bare copper(111), RuO4 adsorbed on a full inhibitor layer of 3-hexyne (bound by hexyne → C6H9* + ½ H2; 2.7 per nm²), 1.48 nm² cell
functional: r2SCAN+rVV10
remark: the inhibitors move aside, over an unknown barrier
shortest distance from the molecule's O to the surface's Cu: 1.93 Å
height of the precursor's Ru above the undisturbed layer's top heavy atom: -1.6 Å
net Bader charge of the adsorbed molecule: -2.12 e